- orthorhombic Ba3Dy2P4S16 in Pbcn, No. 60: MS2 heat of formation -1.31 eV/atom